When Cs2Bi2ZnS5 in Pnma is calculated with r2SCAN+rVV10, the ρ_calc is 5.14 g/cc, the decomposition energy ΔEd (compound minus competing phases) is -13 meV per atom and the cohesive energy is 3.33 eV per atom.
When Ti4MnBi2 in I4/mcm is calculated with r2SCAN+rVV10, the ρ_calc is 7.99 g/cc, the decomposition energy ΔEd (compound minus competing phases) is -79 meV per atom, the cohesive energy is 4.34 eV per atom and the density of states at the Fermi level is 0.40 per eV per atom.
We ran r²SCAN on Zr5AlPb2 in I4/mcm and found that its ρ_calc is 8.34 g/cc, its decomposition energy ΔEd (compound minus competing phases) is -38 meV per atom, its cohesive energy is 5.14 eV per atom and its density of states at the Fermi level is 0.85 per eV per atom.
We ran r2SCAN+rVV10 on NaTl in Cmcm and found that its ρ_calc is 6.63 g/cc, its cohesive energy is 1.84 eV per atom and its density of states at the Fermi level is 0.46 per eV per atom.
When cubic Rb3Bi is calculated with r2SCAN+rVV10, the ρ_calc is 4.40 g/cc, the decomposition energy ΔEd (compound minus competing phases) is -97 meV per atom and the cohesive energy is 1.74 eV per atom. Experimentally, it has a density of 4.27 g/cm³ (cubic, X-ray density).
We ran r²SCAN on Fe4Ir in I4/m and found that its ρ_calc is 11.09 g/cc, its decomposition energy ΔEd (compound minus competing phases) is 5 meV per atom, its cohesive energy is 5.29 eV per atom and its density of states at the Fermi level is 0.43 per eV per atom.
When Ba4SiP4 in P-43n is calculated with r2SCAN+rVV10, the ρ_calc is 4.22 g/cc, the decomposition energy ΔEd (compound minus competing phases) is -32 meV per atom and the cohesive energy is 4.31 eV per atom.
We ran r2SCAN+rVV10 on Hg3AsF6 in P-31m and found that its ρ_calc is 8.26 g/cc, its decomposition energy ΔEd (compound minus competing phases) is 14 meV per atom, its cohesive energy is 2.79 eV per atom and its density of states at the Fermi level is 0.08 per eV per atom.
We ran r²SCAN on ZrRu3C in Pm-3m and found that its ρ_calc is 9.99 g/cc, its decomposition energy ΔEd (compound minus competing phases) is 28 meV per atom, its cohesive energy is 6.80 eV per atom and its density of states at the Fermi level is 0.27 per eV per atom.
We ran PBE0 on K3HoSi2O7 in P63/mcm and found that its ρ_calc is 3.73 g/cc and its decomposition energy ΔEd (compound minus competing phases) is -60 meV per atom.
When AlSnBi in I4mm is calculated with r2SCAN+rVV10, the ρ_calc is 7.50 g/cc, the decomposition energy ΔEd (compound minus competing phases) is 231 meV per atom, the cohesive energy is 3.02 eV per atom and the density of states at the Fermi level is 0.43 per eV per atom.
We ran r²SCAN on AgGaTeSe in I212121 and found that its ρ_calc is 5.76 g/cc, its decomposition energy ΔEd (compound minus competing phases) is 14 meV per atom and its cohesive energy is 3.05 eV per atom.
When InAsSe in Cmc21 is calculated with r2SCAN+rVV10, the ρ_calc is 5.00 g/cc, the decomposition energy ΔEd (compound minus competing phases) is 60 meV per atom and the cohesive energy is 3.20 eV per atom.
When Mn2AlCr3S8 in R-3m is calculated with r²SCAN, the ρ_calc is 3.53 g/cc, the decomposition energy ΔEd (compound minus competing phases) is -2 meV per atom and the cohesive energy is 4.30 eV per atom.
When orthorhombic Cu2GeSe3 in Imm2 is calculated with r²SCAN, the ρ_calc is 5.60 g/cc, the decomposition energy ΔEd (compound minus competing phases) is 12 meV per atom, the cohesive energy is 3.50 eV per atom and the density of states at the Fermi level is 0.12 per eV per atom. When it is measured, the density is 5.57 g/cm³.
We ran r2SCAN+U on tetragonal BaMoO4 and found that its ρ_calc is 4.91 g/cc and its decomposition energy ΔEd (compound minus competing phases) is -113 meV per atom. In experiments on it, the density is 4.975 g/cm³ (scheelite).